Simulation summary

compound  symmetry  case  method  remark  result
Bi₅Ir₂O₁₂ (bismuth iridium oxide)  C2/m  (100)-oriented surface, 2 Bi termination above 2 O  DFT (r2SCAN)  -  azimuthally averaged tensile surface stress 0.3 N/m
GaAl2As3  Cc  (010) surface, ending in GaAlAs2 over Al2As2  DFT (r2SCAN)  -  onset of empty surface states below the bulk CB edge 0.54 eV; azimuthally averaged tensile surface stress 0.6 N/m
BAs  -  Au migration by the interstitial mechanism, zinc-blende, charge +1  hybrid DFT (HSE06)  this method missed its lab check  migration barrier in all three dimensions 0.74 eV
Ag₃PS₄  Pmn2₁  Cl_{S}, Wyckoff site 4b, x = 0.22, y = 0.66, z = 0.57, growth conditions minimizing the defect formation energy  r²SCAN with HSE06 band edges  further charges may be stable  ΔEf(q = +1) with the Fermi energy at the VBM -0.03 eV; ΔEf(q = 0) with the Fermi energy at the VBM 1.23 eV; ΔEf(q = -1) with the Fermi energy at the VBM 2.47 eV
rhombohedral Ca₃SiO₅  -  small electron polaron  DFT (r2SCAN)  The perfect crystal gains by a distortion that a defect or a carrier set off in another calculation, so it is probably unstable at 0 K, and these numbers are for the undistorted form; no self-trapped carrier was found  trapping energy E_trap 0.00 eV
NbBaSbO₆  P-31c  V_{Sb}  r²SCAN with HSE06 band edges  -  luminescence band width at 300 K for capture of a hole by the defect with charge -1 0.67 eV
BeO (beryllium oxide)  -  hydrogen hopping between interstitial positions, wurtzite, q = -1  CCSD(T) embedded in RPA+  this method missed its lab check  migration energy within the (0 0 1) plane 1.42 eV
SrIn₂O₄ (strontium indium oxide)  Pnma  Li_{Sr}  r²SCAN with HSE06 band edges  -  (+1/-1) defect level above the top of the valence band 0.96 eV; (+1/-1) defect level below the bottom of the conduction band 2.51 eV
AgIrS₂O₈  C2/m  Cd_{Ag}, in the growth environment that most promotes this defect  r²SCAN with HSE06 band edges  further charges may be stable  ΔEf(q = +1) with the Fermi energy at the VBM 0.12 eV; ΔEf(q = 0) with the Fermi energy at the VBM 2.32 eV
ZnLaSbO  P4/nmm  Fe_{Zn}, in the growth environment that most promotes this defect  r²SCAN with HSE06 band edges  -  defect formation enthalpy with the Fermi energy at midgap 0.47 eV
Bi₃SbTe₆  P2₁/m  (10-2)-oriented surface, Te termination above Te and SbTe₂, from the bulk band edges  r²SCAN+rVV10  -  ionization potential (IP) 5.1 eV
AgC2N3  P3121  -  r²SCAN+rVV10  -  convex hull distance ΔE_hull 411 meV atom⁻¹; cohesive energy per atom 5.11 eV per atom; density 3.60 g/cm³
Ru₃Al₂B₂ (ruthenium aluminum boride)  Cmmm  interchange of one Al atom and one B atom, charge: 0  DFT (r2SCAN)  -  swap energy ΔE_swap for two nearby atoms 2.13 eV
DyCu₂Ge₂ (dysprosium copper germanide)  I4/mmm  (101)-oriented surface, a half-occupied layer of Dy termination above Cu  DFT (r2SCAN)  -  shift of the outer Dy atoms toward the vacuum, relative to the slab midplane -0.39 angstrom
Bi2SbSe3  P-3m1  -  r²SCAN+rVV10  -  volume per atom 30 Å3/atom
ordered Mg₀.₅Cd₀.₅Te  Pmc2₁  Al_{Mg}  hybrid DFT (HSE06)  further charges may be stable  (+1/-1) defect level above the top of the valence band 2.37 eV; (+1/-1) defect level below the bottom of the conduction band 0.04 eV
PdLaSbO₆  P-31c  (10-12)-oriented surface, 2 O termination above 2 O and PdSb  DFT (r2SCAN)  -  surface energy σ 1.2 J m-2
CaAl2Ge2O8  P-3  (10-10) surface, ending in half a plane of CaO2 over AlGeO  DFT (r2SCAN)  -  surface energy σ 1.1 J m-2
Ba3Si2B6O16  P-1  (010) surface, ending in Ba over O, from the bulk band edges  hybrid DFT (HSE06)  -  ionization potential (IP) 6.0 eV
K3NaTh2O6  C2/c  Ba on K's site, site 8f at 0.23 0.08 0.5  DD-RSH-CAM  further charges may be stable  (+1/0) defect level above the top of the valence band 6.61 eV; (+1/0) defect level below the bottom of the conduction band 0.45 eV; (0/-1) defect level above the top of the valence band 6.77 eV; (0/-1) defect level below the bottom of the conduction band 0.29 eV
monoclinic ZrO₂  -  Si_{O}, Wyckoff position 4e at (0.43, 0.17, 0.66)  r²SCAN with HSE06 band edges  further charges may be stable  luminescence band width at 300 K for capture of a hole by the defect with charge +2 0.64 eV
CaAl₂Te₄ (calcium aluminum telluride)  P4/nbm  V_{Al}, 2d site at (0.75, 0.25, 0.5)  r²SCAN+rVV10 with HSE06 band edges  further charges may be stable  (+1/-1) defect level above the top of the valence band 0.72 eV; (+1/-1) defect level below the bottom of the conduction band 1.25 eV; (-2/-3) defect level above the top of the valence band 1.33 eV; (-2/-3) defect level below the bottom of the conduction band 0.65 eV
rhombohedral TiBaO₃  -  Baᵢ  r²SCAN with HSE06 band edges  -  number of singly occupied orbitals in the +2 charge state 0.00; number of singly occupied orbitals in the +1 charge state 1
CaAu2O4  I41/a  La on Ca's site  DD-RSH-CAM  further charges may be stable  (+1/0) defect level above the top of the valence band 3.53 eV; (+1/0) defect level below the bottom of the conduction band 0.64 eV
Ca₃WO₆ (calcium tungsten oxide)  R-3  (21-34)-oriented surface, Ca termination above CaO₃  DFT (r2SCAN)  -  occupied surface-state level above the bulk VBM 1.15 eV; azimuthally averaged tensile surface stress 0.1 N/m
Rb2MnCl4  I4/mmm  (110) surface, ending in half a plane of Cl over Rb2MnCl2  r²SCAN+U+rVV10  -  calculated band gap at the surface 4.38 eV
baddeleyite-type HfO₂  -  N_{O}–Ti_{Hf} complex  hybrid DFT (HSE06)  -  metastable (+4/+3) defect level above the top of the valence band 0.68 eV; metastable (+4/+3) defect level below the bottom of the conduction band 5.00 eV; metastable (+2/+1) defect level above the top of the valence band 1.92 eV; metastable (+2/+1) defect level below the bottom of the conduction band 3.77 eV; metastable (+1/0) defect level above the top of the valence band 2.06 eV; metastable (+1/0) defect level below the bottom of the conduction band 3.63 eV
La₃Ni₃Zn intermetallic  Cmcm  (001)-oriented surface, a half-occupied layer of LaNi termination above La  DFT (r2SCAN)  -  surface energy σ 0.9 J m-2
CdSnAsP  I212121  Cd vacancy, in the growth that favours it most  r²SCAN+rVV10 with HSE06 band edges  further charges may be stable  defect formation enthalpy with the Fermi energy at midgap 2.03 eV
wurtzite ZnO  P6₃mc  Cu_{Zn}–Liᵢ complex  hybrid DFT (HSE06)  -  net magnetic moment of the defect with charge +1 1 μ_B; net magnetic moment of the defect with charge 0 0 μ_B
TbPdGa₂ intermetallic  Cmcm  (010)-oriented surface, Tb termination above 2 Ga  DFT (r2SCAN)  -  work function Φ 3.4 eV
Cs₂KFeF₆ (cesium potassium iron fluoride)  Fm-3m  (110)-oriented surface, 2 F termination above Cs₂KFeF₂  r²SCAN+U  -  Fe magnetic moment (topmost sites, within atomic spheres) 4.04 μ_B